According to r2SCAN, amorphous Ta52Al48 oxide (remark: a learned potential made the glass) has a static dielectric constant of 12.702. At the r2SCAN level, melt-quenched amorphous silicon magnesium oxynitride (Si0.73Mg0.27O1.195N0.357) (remark: a learned potential made the glass) shows a static dielectric constant of 6.454.